When a two-dimensional (2D) nanosheet of hafnium diselenide (constrained to the HfS2 lattice) is calculated with DFT-PBE, the electron affinity is 5.02 eV. When aluminum antimonide (space group Pa-3) is calculated with DFT-PBEsol, the density is 4.650 g/cm³, the mean distance to the nearest neighbour is 2.652 Å, the lattice constant a is 7.518 Å and the shortest distance from Al to another atom is 2.652 Å. In experiments on AlSb (F-43m), the density is 4.26 g/cm³ (300 K). We ran DFT-PBE on Al2GaSb2As (space group P3m1) (biaxially strained by +2% in the (10-10) plane) and found that its lattice constant c is 10.69 Å, its density is 4.274 g/cm³, its mean distance to the nearest neighbour is 2.603 Å, its shortest distance from Sb to its first shell of neighbours is 2.664 Å, its longest distance from Sb to its first shell of neighbours is 2.737 Å and its strain normal to the (10-10) plane is -1.182 %. We ran RPBE on a sheet of CoCl2 (+3.6% biaxial strain in its plane) (remark: without LO-TO splitting) and found that its highest zone-center phonon frequency is 217 cm-1.